Simulation summary

At the DD-PBE0 on HSE06 geometries level, the silicon–vacancy complex (SiGa–VGa) in zinc-blende GaP [#216] (charge 0, spin 1, about Cs symmetry, nucleus: P with 4 Ga at 2.36 to 2.38 Å, 3.84 Å from the atom with the most spin, mean of 2 alike) (remark: the isotropic part lacks core polarization) shows an isotropic hfcc a(³¹P) of 15.7 MHz and a b(³¹P) (A∥ = a + 2b) of 9.25 MHz.
According to hybrid DFT (HSE06), S on N's site next to Si on B's site in BN [F-43m] (in its lowest form at each charge) (remark: the pair may not be bound; not checked against measurements) has an E_f(strained) − E_f(unstrained) for q = +1 at E_F = E_VBM, hydrostatic ΔV/V_0 = -1.5% of 644 meV, an E_f(strained) − E_f(unstrained) for q = +1 at E_F = E_VBM, hydrostatic ΔV/V_0 = +1.5% of -627 meV, a change in defect formation energy at -2% biaxial strain in the (001) plane, most favorable orientation, charge state +1, Fermi level at the VBM of 1446 meV, a change in defect formation energy at +2% biaxial strain in the (001) plane, most favorable orientation, charge state +1, Fermi level at the VBM of -1118 meV, a change in defect formation energy at -1% strain under uniaxial stress along [110] for charge state +1, most favorable orientation, Fermi level at the VBM of 357 meV and a change in defect formation energy at +1% strain under uniaxial stress along [110] for charge state +1, most favorable orientation, Fermi level at the VBM of -314 meV.